| Formula | Theory | Remark | Energy of reaction with all species adsorbed separately [eV] |
|---|---|---|---|
| dissociation of adsorbed CH3NH into adsorbed CH2NH and H on Ru(0001) | RPBE//rev-vdW-DF2 | not checked against measurements | -0.08 |
| step in which adsorbed MoOCl3 and adsorbed H react to give adsorbed MoOCl2 and adsorbed HCl on Mo(110) | optB88-vdW//rev-vdW-DF2 | this method puts whole depositions too far uphill | 2.07 |